| Crystal | Symmetry | Functional | Share of the positive part of the expansion at 300 K that modes with a negative Grüneisen parameter cancel, by HSE06 [%] |
|---|---|---|---|
| fcc Al | - | first-order quasi-harmonic phonons in HSE06 (with r2SCAN's k-mesh correction) | 0.00 |
| NaSrCu | Cmcm | first-order quasi-harmonic phonons in HSE06 (with r2SCAN's k-mesh correction) | 0.00 |